Q: What does PBEsol+D3 give for ordered Hg0.25Mg0.75S0.75Te0.25 [R3m, No. 160]?
A: The average volume per atom is 25.2 A^3/atom.

Q: What does GW (G0W0@HSE06) give for Hf1 K1 O6 Ti1 Y1 [F-43m, No. 216]?
A: The calculated band gap Eg is 4.31 eV.

Task: estimate the PBEsol+D3 result for As4 Ca2 In2 Sr1 [P1, No. 1] (P1-ordered) (remark: doubtful: it includes the strain energy of another functional's geometry).
Answer: formation energy per atom -0.87 eV/atom

Q: What does vdW-DF-cx give for ordered Zr0.5Ti0.5Se2 [P2/m, No. 10]?
A: The calculated band gap Eg is 0.00 eV.

Q: What does GGA-PBEsol give for CsCl-type NiMn ((001) biaxial strain, ε = +1%)?
A: The density of states within about 0.2 eV of the Fermi energy is 0.752 states/eV per atom, the average vF is 3.370 10⁵ m/s, the spin polarisation of the electronic states near the Fermi level is -63.02 %, the highest spin magnetic moment among all atomic sites is 3.423 μB, the magnetocrystalline anisotropy energy (positive for an easy axis) is 0.018 meV per atom and the magnetocrystalline anisotropy energy density (positive for an easy axis) is 0.242 MJ/m³.

Q: What does r²SCAN give for B1 Ga3 In4 N8 [P3m1, No. 156]?
A: The hole effective mass (harmonic mean over directions) is 0.319 m_e.

Task: estimate the rev-vdW-DF2 result for Zn2CrSe4 [P-42m].
Answer: net magnetic moment μ 0.29 μB per atom

Q: What does PET-OMat-S (machine-learned potential) give for Bi5 Hg2 In1 [Cm, No. 8] (remark: doubtful: it relaxed to a cell whose proportions differ from the given one's by over 8%; without LO-TO splitting)?
A: The highest optical phonon frequency at Γ is 98 cm^-1.

Q: What does r2SCAN+D3(BJ) give for S8 Sn2 Ta1 Zr1 [P2/m, No. 10]?
A: The ⟨dNN⟩ (S site, 3-fold coordination) is 2.553 Å.

Task: estimate the GGA-PBEsol result for Ge1 La1 Mn2 Si1 [I4mm, No. 107] (antiferromagnetic order between adjacent (110) planes).
Answer: density ρ 6.832 g/cm3 and average nearest-neighbour interatomic distance 2.523 Å

Task: estimate the MACE-MPA-0 (machine-learned potential) result for Cu2 In5 P4 S4 Tl1 [I-42m, No. 121].
Answer: bulk modulus K 62 GPa

Task: estimate the GGA-PBEsol result for Al2B3N5 [I-4m2].
Answer: C33 578.3 GPa, C44 217.6 GPa, Poisson's ratio νH in the Hill approximation 0.213, empirically estimated Vickers hardness 31.24 GPa, longitudinal sound velocity vl (polycrystalline) 12.84 km s⁻¹ and transverse acoustic velocity vT in polycrystalline form 7.755 km s⁻¹

Task: estimate the r²SCAN result for In1 O1 Ti3 [Cmcm, No. 63].
Answer: average volume per atom 14.9 A^3/atom

Task: estimate the r2SCAN+rVV10 result for BaMg2Ni3 [P4/mmm].
Answer: density of states within about 0.2 eV of the Fermi energy 0.760 states/eV per atom

Task: estimate the GAM result for Ag12 Al5 Sn1 [P-62m, No. 189].
Answer: average volume per atom 17.8 A^3/atom

Q: What does PBEsol+D3 give for C1 Se2 [Pa-3, No. 205]?
A: The calculated band gap Eg is 2.81 eV.

Task: estimate the SOGGA11 result for Pb5Sn2Se7 [Immm] (Immm order with 43% unlike pairs).
Answer: formation energy per atom -0.48 eV/atom

Q: What does PET-OMat-S (machine-learned potential) give for ordered Sr1.5Ca1.5Zn [Pmm2, No. 25]?
A: The θD from elastic constants is 198.5 K.

Task: estimate the vdW-DF-cx result for As4 Ga1 In5 P2 [P4mm, No. 99].
Answer: calculated band gap Eg 0.00 eV

Q: What does MEAM (force field) give for Pt3 V2 [Immm, No. 71]?
A: The average volume per atom is 14.2 A^3/atom.

Q: What does rVV10 give for Nb1 Te6 W2 [Cm, No. 8]?
A: The density of states within about 0.2 eV of the Fermi energy is 0.505 states/eV per atom.

Q: What does sX-LDA give for Au1 Ba1 Mg1 [P4/nmm, No. 129]?
A: The density of states within about 0.2 eV of the Fermi energy is 0.650 states/eV per atom.

Q: What does r2SCAN+SOC give for B1 Mn1 O3 [R-3c, No. 167]?
A: The highest spin magnetic moment among all atomic sites is 3.872 μB and the max. abs. orbital moment on a single atom is 0.014 μB.

Task: estimate the HSE06+D3 result for F1 O1 P1 [P2_1, No. 4] (ε_[001] = +1.2%, uniaxial).
Answer: average volume per atom 16.9 A^3/atom